Calculated properties

MgPdAu4Zn4 (R-3m)
functional: r²SCAN
cell volume per atom: 15.6 Å³/atom

Σ5(210) Ta bicrystal with Be and H at the boundary
functional: VASP (PBEsol)
boundary energy σ_GB: 0.093 J/m²
embrittlement potency: -0.215 eV per solute
GB expansion δz: 0.616 Å

Pt2Ir2OsNi3 (P4/mmm, #123)
functional: r²SCAN
remark: the magnetic order is undecided
maximum atomic magnetic moment μ_max: 0.98 μB
net magnetization: 0.37 T
absolute value of the spin polarization at E_F: 41 %
energy advantage of parallel spin alignment over the best alternative arrangement: 4 meV per magnetic atom

α-HfNI
functional: r2SCAN+D4
ρ_calc: 7.32 g cm⁻³
E_compound − E_competing phases: -123 meV atom⁻¹

beryllium-doped GaP with a dopant concentration of 10^18.95 cm⁻³, grown at 1000 °C with anion share 0.45 and a hydrogen partial pressure of 10^0 bar
functional: our DFT code (r2SCAN)
remark: in holes, at the solubility limit
log₁₀ of the upper limit on doping in cm⁻³: 20.29

ZrGeO4 (I41/amd)
functional: GW (G₀W₀@r2SCAN)
theoretical bandgap: 6.89 eV

GaCoLaGe2 (I4mm, #107)
functional: r²SCAN
formation energy per atom: -0.57 eV/atom

Ga2Ir (Fm-3m, #225), (110) slab
functional: r²SCAN
surface energy γ: 1.22 J/m²